formula, space group, case, method, remark, result
Cu1 S2 Se1 Y4, "P2/m, monoclinic", "point defect Ta_Y (next to 2 Cu, 3 S and 1 Se), 1/16 substitution", DFT-r2SCAN, -, lattice constant a 6.918 Å; lattice constant b 3.883 Å; lattice constant c 6.900 Å; mean distance from the doped site to its 6 nearest neighbours 2.647 Å; change in volume per atom -1.869 %
TaNbWMo3, P21/m, "(100) surface, 13.5 Å film", HSEsol, -, work function 4.66 eV
Zr2Ti2As4TeSe3, C2, -, N12, doubtful: it includes the strain energy of another functional's geometry, energy of mixing from ZrTiAs2Te2 and ZrTiAs2Se2 in the Imm2 structure 14.24 meV/atom
Sc5 Sn3, "P63/mcm, hexagonal", "neutral point defect V_Sc (15-fold site), periodic cell with 32 atoms", r2SCAN+SOC, -, density of states within about 0.4 eV of the Fermi level 0.743 states/eV per atom
Sn3Ge4Si3, Imm2, "Sb substituting for Sn (site 2 of 3), 1 in 9", DFT-r2SCAN, -, substitution energy 0.82 eV
potassium nickel trichloride (KNiCl3), "C2/m, monoclinic", -, PBEsol+SOC, -, "largest spin moment on one atom 1.382 μB; largest orbital moment on one atom, in size 0.122 μB"
Al1 Ga3 In2 Se1 Te5, "Cm, monoclinic", -, PET-OMAD-S+D3(BJ) (machine-learned potential), -, bulk modulus 31 GPa
CaV3O8, C2/m, "(110) surface, 9.3 Å film", DFT-r2SCAN, -, electron affinity 4.70 eV
(100) B2 V3 surface, "P4/mbm, tetragonal", thickness t = 8.5 Å, DFT-r2SCAN, -, mean distance to the nearest neighbour 2.030 Å; distance between the film's outermost nuclei 7.445 Å; shortest distance between two atoms 1.727 Å
Al2 Ca3 Si2, "C2/m, monoclinic", "point defect Ge_Al, 1/10 substitution", r2SCAN+D3(BJ)-ATM, doubtful: it includes the strain energy of another functional's geometry, substitution energy -0.40 eV
Al2 Co8 Mo1 Nb1, "P3m1, trigonal", "neutral point defect V_Co (site 1 of 4), vs. pure elements, 36 atoms/cell", SevenNet-l3i5 (machine-learned potential), -, formation energy 0.97 eV
Sc4 Zn1 Zr1, "P4/mmm, tetragonal", "point defect Au_Zn, 1/4 substitution", PET-OMat-S (machine-learned potential), -, substitution energy -0.80 eV
Ag2 Cs1 Hf1 Rb1 Se4, "P2, monoclinic", -, MS0, -, calculated widest gap near the Fermi level 2.057 eV; calculated gap between filled and empty levels 2.057 eV
Al1 As7 Ga4 In2, "R3m, rhombohedral", "neutral point defect Al_Ga (site 1 of 4), vs. pure elements, 56 atoms/cell", DFT-r2SCAN, -, formation energy -0.35 eV
Mo2 Si1, "I4/mcm, tetragonal", "neutral point defect V_Mo, periodic cell with 24 atoms", DFT-r2SCAN, -, mean outward shift of the defect site's first shell of neighbours -0.018 Å; largest shift of a host atom 0.175 Å
rhodium(III) bromide (RhBr3), "C2/m, monoclinic", "ultrathin sheet, 3-layer slab", HISS, -, calculated band gap 3.41 eV